First-principles data

transition-state theory on optB88-vdW//r²SCAN+rVV10 gives the reaction O-H* + ZnEt2 → O-ZnEt* + C2H6 (ZnEt2 = diethylzinc) at a full inhibitor layer of (dimethylamino)trimethylsilane (bound by SiMe3(NMe2) + H* → SiC3H9* + C2H7N; 2.8 per nm²), less one molecule per cell, on amorphous SiO₂ with 4.1 OH/nm² (1.45 nm² cell, gas at 10 Pa) (remark: not checked against measurements; one patch of a glass that a learned potential made; the slab has a lower form; with estimated vibrations) an Ea(from adsorbed state, 250 °C) in the Arrhenius rate law of 0.89 eV, a log10 of the surface reaction rate constant relative to the adsorbed state, k in s⁻¹, T = 250 °C of 3.6, a log10 of the rate constant of the reverse reaction in s⁻¹ at 250 °C of -4.7, a −kB d ln k_des/d(1/T) of the gaseous product at 250 °C of 0.38 eV, a log10 of the rate coefficient for desorption of the gaseous product in s⁻¹ at 250 °C of 10.9 and a log10 of the fraction of impinging molecules that react at 250 °C of -5.8.
PBEsol ΔSCF on r²SCAN+rVV10 geometries predicts that a C atom (bonded to 3 H and Si; one of 3 alike) of intact adsorbed SiHMe3 on InGaZnO₄ (amorphous, bare surface) (coverage 0.86 per nm²) (remark: its lab check passed, but had no case like this; one small patch, and a learned potential made the glass; at best metastable, as a reacted form is lower) has a C 1s BE (vs. E_vac of the adsorbate-free surface, one-point calibration to experiment) of 290.03 eV.
one-shot HSE06 on r²SCAN+rVV10 orbitals and geometries predicts that a freestanding (001)-oriented monoclinic HfO₂ (P21/c) thin film with a thickness of 6 cation layers (with 1 × (O replaced by 2 Cl) on each face per 26 Å² cell) (remark: not checked against measurements) has a specific surface energy (mean of both faces, relative to the crystal and free HCl and H2O at 0 K) of 0.8 J m⁻², an E_form referenced to monoclinic P21/c bulk and free molecular HCl and H₂O at 0 K of 209.5 meV per cation, a substitution energy per O replaced with 2 Cl, relative to the clean slab, with HCl as reactant and H₂O as by-product (negative if exothermic) of -1.403 eV and a shift in bulk-based ionization potential from the bare-slab value (averaged over both surfaces) of 0.61 eV.
LAK + Boltzmann transport with a constant mean free path gives Ti₂GaC MAX phase (r2SCAN structure) (remark: the same calculation in r2SCAN missed its lab check; the mean Hall coefficient's sign depends on the scattering that is assumed; so anisotropic that a polycrystal's value can lie far from the mean) an ordinary low-field Hall coefficient RH for B ∥ a at 295 K (negative for electrons) of -0.346 ×10⁻¹⁰ m³/C, an ordinary Hall resistivity per unit field ρH/B at 295 K for weak B along c (negative for electron-like conduction) of 2.01 ×10⁻¹⁰ m³/C and an orientation-averaged normal Hall coefficient at 295 K (low field, negative for n-type conduction) of 0.439 ×10⁻¹⁰ m³/C.
r²SCAN+rVV10 gives an isolated W adatom on Mo(110) with 25% In in the top layer (remark: this method missed its lab check on metal adatoms; the added element's arrangement is assumed) an Ead, free-atom reference (negative for exothermic adsorption) of -6.175 eV.
r²SCAN+rVV10 gives one Ne atom on free-standing graphene with a six-atom hole (one ring) whose 6 rim atoms each carry one H (at the transition state for passing through) a distance d from the membrane midplane of 0.01 Å, a distance to the defect center projected onto the sheet plane of 0.01 Å, a Bader charge q on the Ne atom of -0.03 e, a nearest-neighbor distance from guest Ne to sheet H of 1.91 Å, a pore widening, taken as the average in-plane shift of the nearest atoms away from the guest of 0.05 Å and a maximum displacement d_max of any atom in the sheet of 0.77 Å.
r²SCAN+rVV10 predicts that the reaction H2O(g) → OH* + H* (dissociative adsorption) at two bonded surface atoms (bare Si and bare Si) on otherwise H-terminated Si(110) (1.25 nm² cell) has a ΔE_ZPE of the intrinsic activation barrier (adsorbed state → TS) of -0.15 eV, a ΔE_ZPE of the TS with respect to the separated reactants of -0.04 eV, a zero-point vibrational energy (ZPVE) correction to the adsorption energy of the reactant before it reacts of 0.11 eV and a zero-point energy correction to the reaction energy from the separated reactants to the product of 0.02 eV.
DD-PBE0 on r²SCAN+rVV10 geometries gives an anatase cell of 8 TiO₂ units with 1 Lu and 1 Ta occupying Ti positions (lowest arrangement found, stress-free, space group P2) (remark: not checked against measurements; its symmetry isn't settled; 4f levels left out) a calculated band-gap energy of 3.6 eV.
CCSD(T)//ωB97X-D3(BJ) gives gaseous SbMe2(NHMe) (name: dimethyl(methylamido)antimony) (remark: not checked against measurements; the ion is at best metastable) an electron affinity E(optimized neutral) − E(optimized anion) of -0.64 eV and a vertical photodetachment energy of the anion of 0.51 eV.
ωB97X-D3(BJ) gives gaseous LaF2⁻ (singlet, anion of: lanthanum difluoride) (remark: the ion may have a lower form) a ZPVE of 0.066 eV.
ωB97M-V//ωB97X-D3(BJ) gives the gas-phase dissociative ionization e⁻ + nHexNH2 → CH3CH2CH2CH2CH2CH2⁺ (rearranged) + NH2 + 2 e⁻ (parent molecule: hexylamine) a thermochemical threshold at 0 K of 10.39 eV.
rev-vdW-DF2//r²SCAN+rVV10 predicts that the reaction Ru(tmm)(CO)3 → Ru(tmm)(CO)2* + CO* (Ru(tmm)(CO)3 = tricarbonyl(trimethylenemethane)ruthenium) at a full inhibitor layer of butanal (bound by butanal → C4H7O* + ½ H2; 3.8 per nm²) on clean ruthenium (0001) surface (1.57 nm² cell) (remark: not checked against measurements; the inhibitors move aside, over an unknown barrier) has an energy change of reaction from isolated reactants to adsorbed products of -0.37 eV.